Calculated properties

## InGaZnO4 in P2/m, vacancy of Ga next to a vacancy of O, Ga and Zn ordered in rows, charge 0, spin 1/2, on the O site with 2 Ga and 2 Zn at a mean 1.99 Å, about C1 symmetry, nucleus: Ga with 5 O at 1.88 to 2.12 Å, 3.86 Å from the atom with the most spin
PBEsol on HSE06 geometries results
remark: the isotropic part lacks core polarization
isotropic hyperfine parameter a(⁶⁹Ga): -10.2 MHz
anisotropic part (A∥ − a_iso)/2 of the ⁶⁹Ga hyperfine interaction: 1.42 MHz